PBE+D3(BJ) predicts that SbTaC2 in P3m1 has a volume of 17.0 Å³ per atom.